Simulation summary

compound	symmetry	method	E_inv (r2SCAN, negative for inverted bands) [eV]
orthorhombic germanium monosulfide	Cmcm	r2SCAN with spin-orbit coupling	0.24
trigonal GaAsSe	P3̄m1	r2SCAN with spin-orbit coupling	0.06
AgAuSe	Fddd	r2SCAN with spin-orbit coupling	0.95
monoclinic tungsten dioxide	-	r2SCAN with spin-orbit coupling	0.03
AgSe	R-3m	r2SCAN with spin-orbit coupling	-1.55
monoclinic gold monoselenide	C2/m	r2SCAN with spin-orbit coupling	1.31
hexagonal TlAgO₂	P6₃/mmc	r2SCAN with spin-orbit coupling	0.05
hexagonal RaZrSe₃	P6₃/mmc	r2SCAN with spin-orbit coupling	-0.09
monoclinic SbTeSe	C2/m	r2SCAN with spin-orbit coupling	0.34
hexagonal Sr₂Pb	P6₃/mmc	r2SCAN with spin-orbit coupling	-1.23
orthorhombic Cd₃O₂Se	Cmcm	r2SCAN with spin-orbit coupling	-0.01